{"formula": "Hg2SSe", "sg": "P-4m2", "xc": "DFT (PBE)", "remark": "without LO-TO splitting", "ω_max(Γ) [cm^-1]": 209}
{"formula": "gamma′-TiCo3", "xc": "DFT (PBE)", "remark": "without LO-TO splitting", "ω_max(Γ) [cm^-1]": 283}